Simulation summary

## low-density amorphous structure of InGaZnO4 at 5.24 grams per cubic centimetre, O atom (neighbours In at 2.09 Å (which has 4 O), Zn at 2.13 Å (5 O), In at 2.14 Å (4 O), Zn at 2.15 Å (4 O); 3.6 Å from the defect) at an O vacancy (charge +1; the missing O was bonded to 1 In, 1 Ga and 1 Zn; nearest metals In at 1.8 Å, Zn at 2.1 Å, Ga at 2.8 Å, In at 3.0 Å and Ga at 3.3 Å)
HSE06 on r2SCAN geometries results
remark: a learned potential made the glass; this form is never the stable one in HSE06
net s spin on the atom (in its PAW sphere): 0.007 electrons
net p spin on the atom (in its PAW sphere): 0.052 electrons

## amorphous SiO2 with one OH group per six Si atoms (Si36O75H6 model), reaction Si-O + HCl → Si-Cl + H-O of one molecule with one Si-O bond, at one 1.64 Å bond picked for a low transition state, with the attacked Si bonded to 4 O, and the leaving O to 2 Si at an angle of 125° to the bond, in the product
r2SCAN+rVV10 results
remark: the glass is a bond-switching model
distance from the attacked Si to the leaving O: 2.95 Å
distance from the attacked Si to the molecule's Cl: 2.03 Å
distance from the molecule's Cl to the transferred H: 2.55 Å
distance from the leaving O to the transferred H: 0.97 Å

## second intermediate in the aqueous cleavage of the Si-Si bond of Si(SiH3)2(OH)-SiH3 (a cluster model of silicon) by OH⁻, 3 further explicit waters, etchant at 1 mol/L, associative path; at this point: with the bond broken and a new group on the center
ωB97M-V/SMD//B3LYP-D4 results
intrinsic atomic orbital charge on the central Si: 1.06 e
intrinsic atomic orbital charge on the leaving Si: -0.24 e

## non-crystalline In-Ga oxide of metal composition In:Ga = 3:1, O atom (neighbours In at 2.12 Å (which has 6 O), In at 2.17 Å (5 O), In at 2.26 Å (6 O), In at 2.27 Å (5 O); 2.76 Å from the defect) at an O vacancy (charge +2; the missing O was bonded to 2 In and 1 Ga; nearest metals In at 2.4 Å, In at 2.5 Å, Ga at 3.0 Å, In at 3.2 Å and Ga at 3.4 Å)
r²SCAN results
remark: not checked against measurements; a learned potential made the glass; without the cell's charged background, about 0.2 eV higher per unit of positive charge; with the core hole its sign may differ
initial-state O 1s binding-energy shift (relative to its element's mean in the defect-free film): 0.52 eV
initial-state O 1s binding-energy shift (relative to the same atom without the defect): 0.35 eV